Within r²SCAN+rVV10 with HSE06 band edges, a Pt (100) (Fm-3m) contact on PbTiO₃ (100) (Pm-3m) (remark: this method failed a lab check: a barrier's change between two metals on one substrate) is found to have an electron barrier of 0.573 eV and a hole barrier of 2.13 eV.

the GaF₃ (01-12) (R-3c)/Ga₂O₃ (01-12) (R-3c) heterojunction was studied in r²SCAN+rVV10 with HSE06 band edges, where its valence offset (film less substrate) equals -2.10 eV and its conduction offset (film less substrate) equals 1.03 eV.

Within r²SCAN+rVV10, YZn (110) (Pm-3m) grown on Bi₂Se₃O₁₀ (110) (C2/c) is found to have a shortest distance across of 1.97 Å and an interface dipole of -0.0532 eV.

an Au (111) (Fm-3m) contact on Na₃P (10-10) (P6₃/mmc) was studied in r²SCAN+rVV10 with HSE06 band edges (remark: this method failed a lab check: a barrier's change between two metals on one substrate), where its electron barrier equals 0.468 eV and its hole barrier equals 0.690 eV.

Ir₄Zn₂GaAl intermetallic (space group P4/mmm, tetragonal) (partner: Cu(111)) was studied in a learned potential, on a structure that it relaxed and DFT didn't, where its work of adhesion to Cu(111) by a learned potential, on a structure that it relaxed and DFT didn't equals 4.32 J/m² and its wetting ratio with Cu(111) by a learned potential, on a structure that it relaxed and DFT didn't equals 1.21.

Within r²SCAN with HSE06 band edges, TaGe₂ on a Si (111) substrate is found to have an electron barrier of 0.537 eV and a hole barrier of 0.582 eV.

Within r²SCAN+rVV10, KF (100) (Fm-3m) grown on PbTe (100) (Fm-3m) is found to have a work of separation of 0.264 J/m², a shortest distance across of 2.54 Å and an interface dipole of -1.40 eV.

a Mo₂C (010) (Pbcn) contact on AlGaN₂ (010) (Pmc2₁) [wurtzite (10-10)] was studied in r²SCAN+rVV10 with HSE06 band edges (remark: this method failed a lab check: a barrier's change between two metals on one substrate), where its electron barrier equals 1.59 eV and its hole barrier equals 2.79 eV.

Fm-3m NaCl(110) on Pnnm CaBr2(010) was studied in r²SCAN+rVV10 with HSE06 band edges, where its valence offset (film less substrate) equals -1.64 eV and its conduction offset (film less substrate) equals -0.841 eV.

Within r²SCAN+rVV10 with HSE06 band edges, the CdS (110) (F-43m)/BAs (110) (F-43m) heterojunction is found to have a valence offset (film less substrate) of -1.74 eV and a conduction offset (film less substrate) of -1.38 eV.

P63/mmc Sc2O2S(0001) on R-3c Al2O3(0001) was studied in r²SCAN+rVV10 with HSE06 band edges, where its valence offset (film less substrate) equals 0.875 eV and its conduction offset (film less substrate) equals -4.08 eV.

NbN (100) (Fm-3m) grown on WB (112) (I4₁/amd), coincidence cell 2 was studied in r²SCAN+rVV10, where its work of separation equals 3.14 J/m², its shortest distance across equals 2.23 Å and its contact potential equals -1.71 eV.

Within r²SCAN+rVV10, V₃B₂ (100) (P4/mbm) grown on InF₃ (01-12) (R-3c) is found to have a shortest distance across of 1.95 Å and an interface dipole of -0.00157 eV.

Within r²SCAN+rVV10, Cu (100) (Fm-3m) grown on TaC (100) (Fm-3m) is found to have a work of separation of 2.35 J/m², a shortest distance across of 2.02 Å and a contact potential of 1.12 eV.

Within r²SCAN+rVV10, TiC (100) (Fm-3m) grown on Ir₂P (100) (Fm-3m) is found to have a work of separation of 4.12 J/m², a shortest distance across of 2.10 Å and a contact potential of -0.461 eV.

Within r²SCAN+rVV10, RuAl (100) (Pm-3m) grown on NaCl (100) (Fm-3m) (remark: this method failed a lab check: work of separation) is found to have a work of separation of 0.806 J/m².